Hg3ZnSeTe3 (Pm); r²SCAN (remark: without LO-TO splitting); maximum zone-center phonon frequency (no LO-TO splitting) 177 cm⁻¹
stannite Cu2CdSiTe4 (I-42m, tetragonal); r²SCAN (remark: without LO-TO splitting); maximum zone-center phonon frequency (no LO-TO splitting) 350 cm⁻¹
In3AlS6 (Cm, monoclinic); rVV10 (remark: without LO-TO splitting); maximum zone-center phonon frequency (no LO-TO splitting) 509 cm⁻¹
Lu3TaO7 (C2221, orthorhombic); PBEsol (remark: without LO-TO splitting); maximum zone-center phonon frequency (no LO-TO splitting) 895 cm⁻¹
InGa2N2As (P3m1), +2.4% biaxial strain in the (10-10) plane; r²SCAN (remark: without LO-TO splitting); maximum zone-center phonon frequency (no LO-TO splitting) 616 cm⁻¹
CsNaWCl6 (P312, trigonal); PBEsol (remark: without LO-TO splitting); maximum zone-center phonon frequency (no LO-TO splitting) 342 cm⁻¹
BaSiP2O8 (C2/m, monoclinic), at 3 GPa; r²SCAN (remark: without LO-TO splitting); maximum zone-center phonon frequency (no LO-TO splitting) 1225 cm⁻¹
L10 VRh; MACE-MPA-0 (machine-learned potential) (remark: without LO-TO splitting); maximum zone-center phonon frequency (no LO-TO splitting) 221 cm⁻¹